DFT results

We ran HSEsol on LaMnSiN [P4/nmm] and found that its highest spin magnetic moment among all atomic sites is 3.382 Bohr magnetons.
We ran BEEF-vdW on the (11-20) surface of HfZrB4 [P6/mmm] (4.7 Å film) and found that its calculated electronic band gap is 0.0 eV.
We ran DFT (PBEsol) on Na_La in rhombohedral lanthanum aluminum oxide (1/8 substitution) and found that its substitution energy is 8.1 eV.
We ran hybrid DFT (HSE06) on a neutral B interstitial in Mg2NiIn8 [P4/mmm] (33-atom cell) and found that its density of electronic states g(E) within roughly 0.4 eV on either side of the Fermi level is 0.357 states/eV per atom.